DFT results

With r2SCAN, we obtain for GaHSiSr in P3m1 (under biaxial strain of +2.4% in the (10-10) plane) a mean electron mass of 0.27 electron masses.

Calculations on C14H20AgF12N2O2 in P2/c with rVV10 (remark: doubtful: the cells may be in different spin or electronic states, so their differences needn't come from the stated change) yield a calculated band gap of 0.00 eV.

Calculations on ordered In2.5Ga0.5AlNP3 in Cm (under uniaxial strain of -2% in the [001] direction) with r2SCAN yield an energy relative to the unstrained cell of 2.770 meV/atom and a uniaxial stress, positive in tension of -2.138 GPa.

Calculations on Al3CoCu8Ti4 in P4/mmm (at 8 gigapascals) with PBEsol+DMFT yield a largest lasting moment of a d shell in the paramagnet of 0.750 μB, a largest instantaneous moment of a d shell of 1.692 μB and a mass enhancement of the quasiparticles of 1.548.

Calculations on rhombohedral boron nitride (+1.5% shear deformation between [1-100] and [11-20]) with HSE06 (remark: doubtful) yield a hole mass (harmonic mean over directions) of 0.882 m_e.

Calculations on Ni4PtSr in P-6m2 with PBEsol yield a net moment of 0.24 μB per atom.

Calculations on SeO2 in P42/mbc (-1.2% uniaxial strain along [100]) with GW (G₀W₀@r2SCAN) yield an onset of strong absorption (10 per μm) of 5.785 eV, a reflectance at 589 nm of 10.86 %, a refractive index at 589 nm of 1.983, an extinction coefficient at 589 nm of 0.000, a refractive index at 193 nm of 2.889 and an extinction coefficient at 193 nm of 0.834. Experiment gives unstrained SeO2 (P42/mbc) a refractive index of 1.76 (at 589 nm).

With r2SCAN+SOC, we obtain for IrRe3 in Pm-3m (same cell size and shape as Mn3Ir) a density of states within about 0.2 eV of the Fermi level of 0.717 states/eV per atom.

Calculations on Li4O5U in I4/m with MACE-MPA-0 (machine-learned potential) yield a volume of 10.3 Å³ per atom.

With PET-OMat-S (machine-learned potential), we obtain for AgGaNiSc in P63mc a volume of 16.7 Å³ per atom.

With LDA, we obtain for ordered Ta0.5Nb0.5W3 in P4/mmm (under biaxial strain of +3% in the (001) plane) (remark: doubtful: the k-mesh, or the interpolation on it, may be too coarse) a density of states within about 0.2 eV of the Fermi level of 0.398 states/eV per atom.

With EAM (force field), we obtain for TiAl2 in I41/amd (-2.4% biaxial strain in the (100) plane, other dimensions held) an energy relative to the unstrained cell of 18.91 meV/atom and a mean in-plane stress, positive in tension of -8.159 GPa.

Calculations on CdNi2Sc in Fm-3m with LDA yield an energy of formation of -0.35 eV per atom.

With LDA, we obtain for ordered Ag2FeSnSe3.5S0.5 in Pm (at 2 gigapascals) a density of states within about 0.4 eV of the Fermi level of 0.433 states/eV per atom and a largest spin moment on one atom of 2.980 μB.

With PET-OMat-S (machine-learned potential), we obtain for ordered Sc0.25Ga0.5Al0.25N in Pmm2 (remark: without LO-TO splitting) a top optical phonon of 697 cm⁻¹.

With r2SCAN, we obtain for Cr2Pd3Pt3 in Fmmm ((100)-layered antiferromagnetic order) a net moment of 0.00 μB per atom.